Calculations on AgBiI4 (Imma) (+4.5% shear strain between [100] and [001]) with PBE yield an energy relative to the unstrained cell of 1.030 meV/atom and a shear stress of 0.172 GPa.
Calculations on rhombohedral Sr<sub>2</sub>SiCO<sub>6</sub> (R32) (biaxial ε<sub>∥</sub> = +1%, (0001) plane) with PBE yield an energy relative to the unstrained cell of 0.955 meV/atom and a mean in-plane stress, positive in tension of 1.031 GPa.
Calculations on orthorhombic GeSi<sub>2</sub>O<sub>6</sub> (C222) ((001) biaxial strain, ε<sub>∥</sub> = +3%, ε<sub>⊥</sub> = 0) with PBEsol yield an energy relative to the unstrained cell of 18.89 meV/atom and a mean in-plane stress, positive in tension of 7.005 GPa.
With PBEsol, we obtain for rhombohedral ordered YIn<sub>0.5</sub>Ga<sub>0.5</sub>O<sub>3</sub> (R3) ([1-100]–[0001] shear strain: +3%) an energy relative to the unstrained cell of 2.253 meV/atom and a shear stress of 1.829 GPa.
Calculations on orthorhombic PbSi<sub>4</sub>CGe<sub>4</sub> (Imm2) ((001) biaxial strain, ε<sub>∥</sub> = +3%, ε<sub>⊥</sub> = 0) with PBE yield an energy relative to the unstrained cell of 18.68 meV/atom and a mean in-plane stress, positive in tension of 4.462 GPa.
Calculations on monoclinic Sn<sub>2</sub>Si<sub>4</sub>C<sub>3</sub>Ge<sub>3</sub> (Cm) (biaxial ε<sub>∥</sub> = +1.2%, (010) plane) with PET-OMat-S (machine-learned potential) yield an energy relative to the unstrained cell of 2.678 meV/atom and a mean in-plane stress, positive in tension of 1.938 GPa.
Calculations on orthorhombic VTiSi<sub>4</sub> (F222) ((100) biaxial strain, ε<sub>∥</sub> = +2%, ε<sub>⊥</sub> = 0) with PET-OMAD-S (machine-learned potential) yield an energy relative to the unstrained cell of 12.09 meV/atom and a mean in-plane stress, positive in tension of 7.117 GPa.
With MACE-MPA-0 (machine-learned potential), we obtain for rhombohedral GeSi<sub>6</sub> (R3m) (biaxial ε<sub>∥</sub> = +1%, (0001) plane) an energy relative to the unstrained cell of 2.424 meV/atom and a mean in-plane stress, positive in tension of 1.833 GPa.
Calculations on rhombohedral ordered FeCo<sub>2</sub>In<sub>0.5</sub>Al<sub>0.5</sub> (R-3m) (biaxial ε<sub>∥</sub> = +1.2%, (0001) plane) with SevenNet-l3i5 (machine-learned potential) yield an energy relative to the unstrained cell of 3.865 meV/atom and a mean in-plane stress, positive in tension of 4.090 GPa.
Calculations on YSc2InN4 (I-4m2) (+1.5% biaxial strain in the (001) plane, other dimensions held) with PET-OMAD-S+D3(BJ) (machine-learned potential) yield an energy relative to the unstrained cell of 7.287 meV/atom and a mean in-plane stress, positive in tension of 6.212 GPa.
With PBEsol, we obtain for cubic ordered Cd<sub>0.5</sub>Mg<sub>0.5</sub>Ga<sub>2</sub>O<sub>4</sub> (F-43m) (biaxial ε<sub>∥</sub> = -1%, (001) plane) an energy relative to the unstrained cell of 1.295 meV/atom and a mean in-plane stress, positive in tension of -1.773 GPa.
With Stillinger-Weber (force field), we obtain for rhombohedral ordered Hg<sub>0.8</sub>Zn<sub>0.2</sub>S (R3m) ((10-10) biaxial strain, ε<sub>∥</sub> = -2.4%, ε<sub>⊥</sub> = 0) an energy relative to the unstrained cell of 15.65 meV/atom and a mean in-plane stress, positive in tension of -4.584 GPa.
Calculations on orthorhombic ordered In<sub>0.5</sub>Ga<sub>0.5</sub>Te<sub>0.5</sub>Se<sub>0.5</sub> (Ima2) (under uniaxial strain of +2% in the [100] direction) with r2SCAN yield an energy relative to the unstrained cell of 2.200 meV/atom and a uniaxial stress, positive in tension of 1.241 GPa.
With PBEsol, we obtain for tetragonal ordered In<sub>0.5</sub>Sc<sub>0.5</sub>N (P-4m2) (biaxial ε<sub>∥</sub> = -0.5%, (001) plane) an energy relative to the unstrained cell of 0.332 meV/atom and a mean in-plane stress, positive in tension of -0.656 GPa.
Calculations on Mg2PCl (R3m) (-1.2% biaxial strain in the (0001) plane) with PBE yield an energy relative to the unstrained cell of 2.294 meV/atom and a mean in-plane stress, positive in tension of -1.185 GPa.
With PET-OMat-S (machine-learned potential), we obtain for trigonal Ni<sub>5</sub>CoO<sub>6</sub> (P-3m1) (biaxial ε<sub>∥</sub> = +2.4%, (0001) plane) an energy relative to the unstrained cell of 10.30 meV/atom and a mean in-plane stress, positive in tension of 7.338 GPa.
Calculations on Sn3Si2Ge5 (R3m) (-0.8% uniaxial strain along [0001]) with MACE-MPA-0 (machine-learned potential) yield an energy relative to the unstrained cell of 0.453 meV/atom and a uniaxial stress, positive in tension of -0.700 GPa.
Calculations on monoclinic CoFe<sub>7</sub> (C2/m) (under uniaxial strain of +3% in the [001] direction) with EAM (force field) yield an energy relative to the unstrained cell of 8.421 meV/atom and a uniaxial stress, positive in tension of 7.317 GPa.
Calculations on tetragonal Co<sub>2</sub>Fe<sub>3</sub> (I4/mmm) (biaxial ε<sub>∥</sub> = +2.25%, (001) plane) with MEAM (force field) yield an energy relative to the unstrained cell of 6.841 meV/atom and a mean in-plane stress, positive in tension of 4.234 GPa.
Calculations on a two-dimensional crystal of CaH<sub>2</sub>O<sub>2</sub> (strained +0.75% along both in-plane axes) with MACE-MPA-0 (machine-learned potential) yield an energy relative to the unstrained cell of 0.452 meV/atom and a mean in-plane stress, positive in tension of 0.421 N/m.
Calculations on orthorhombic ordered W<sub>0.75</sub>Mo<sub>0.25</sub>Si<sub>2</sub> (Cmmm) (biaxial ε<sub>∥</sub> = +0.5%, (100) plane) with r2SCAN yield an energy relative to the unstrained cell of 1.193 meV/atom and a mean in-plane stress, positive in tension of 2.920 GPa.
Calculations on Ru2RhNiAl4 (R-3m) (-3% uniaxial strain along [0001]) with PET-OMat-S (machine-learned potential) yield an energy relative to the unstrained cell of 11.91 meV/atom and a uniaxial stress, positive in tension of -10.11 GPa.
With SevenNet-l3i5 (machine-learned potential), we obtain for RuCoSi2 (P4/mmm) (-1.5% biaxial strain in the (001) plane) an energy relative to the unstrained cell of 1.462 meV/atom and a mean in-plane stress, positive in tension of -1.230 GPa.
With GFN1-xTB (tight binding), we obtain for wurtzite BeSe (P6<sub>3</sub>mc) (biaxial ε<sub>∥</sub> = -3%, (0001) plane) an energy relative to the unstrained cell of 23.69 meV/atom and a mean in-plane stress, positive in tension of -7.882 GPa.